monoclinic C3H5ClN2O (P21/c, no. 14) was studied in r2SCAN+D3(BJ), where its energy of formation equals -0.26 eV/atom.
Within DFT (r2SCAN), tetragonal Ba2FeF6 (I4/mmm, no. 139) (antiferromagnetic order between adjacent (110) planes) is found to have a volume of 15.2 Å³/atom.
rhombohedral In2Ga2SeTe3 (R3m, no. 160) (-2.4% biaxial strain parallel to (0001)) was studied in DFT (r2SCAN), where its mean in-plane stress, positive in tension equals -1.927 GPa.
Within r2SCAN+D3(BJ), monoclinic VSnPtS6 (Cm, no. 8) is found to have a volume of 19.9 Å³/atom.
cubic xenon (Xe) (Im-3m, no. 229) (under +1.2% shear between [001] and [110]) was studied in HSE06+D3 (remark: doubtful), where its hole mass (harmonic mean over directions) equals 2.061 m_e.
Within optB86b-vdW, trigonal Co3CuAl4 (P3m1, no. 156) (using the Co3CuIn4 cell parameters) (remark: doubtful: a control may not isolate what it is meant to, or may not be quite as described) is found to have a net moment of 0.47 μB/atom.
triclinic C10H24Cu2N4O8 (P-1, no. 2) (under 4 GPa pressure) was studied in MVS (remark: not the ground state), where its largest spin moment on one atom equals 0.002 μB.
tetragonal Fe2AgMg3 (P4/mmm, no. 123) was studied in DFT (PBEsol), where its net moment equals 0.75 μB/atom.
AlTi2BiO6 (I4mm) was studied in PET-OMat-S (machine-learned potential) (remark: without LO-TO splitting), where its top optical phonon equals 950 cm-1.
MgZnHg2SeTe3 (Aem2) was studied in SCAN0 (remark: doubtful: it includes the strain energy of another functional's geometry), where its energy relative to the Pmm2 order equals -10.38 meV/atom.
Within LDA (VWN), orthorhombic La4PdAg3 (Pmm2, no. 25) is found to have a density of states within about 0.2 eV of the Fermi level of 1.003 states/eV per atom.
NiVO4 (P2/c) was studied in SevenNet-l3i5 (machine-learned potential) (remark: without LO-TO splitting), where its top optical phonon equals 689 cm-1.